Ag12Au3In in P4/mmm, no. 123 / r2SCAN / closest Ag–Au contact distance 2.89 Å / nearest-neighbour spacing d(Ag–Ag) 2.90 Å / closest Ag–In contact distance 2.92 Å
TiFeRuSi in F-43m, no. 216 / r2SCAN / closest Fe–Si contact distance 2.52 Å / closest Ti–Fe contact distance 2.52 Å / closest Ti–Ru contact distance 2.52 Å